Computed values

Si (silicon), Si<sub>i</sub>–Ge<sub>Si</sub> complex, charge -1, spin 1/2, about Cs symmetry, nucleus: Si with 4 Si at 2.35 to 2.47 Å and 1 Ge at 2.53 Å, 2.53 Å from the atom with the most spin, mean of 2 alike; DD-PBE0 on HSE06 geometries (remark: probably depends on the cell's size; sensitive to the k-mesh; the isotropic part lacks core polarization); isotropic hyperfine interaction with the ²⁹Si nucleus 14.7 MHz; ²⁹Si anisotropic HFCC A<sub>aniso</sub> (A∥ = A<sub>iso</sub> + 2A_aniso) 0.50 MHz